BaTb2S4 (Pnma): calculated and measured properties

Density. Calculations give 5.32 g/cm³ with r2SCAN and 5.4 g/cm³ with r2SCAN+rVV10. Measurements give 5.32 g/cm³ (CaFe2O4 type, X-ray density).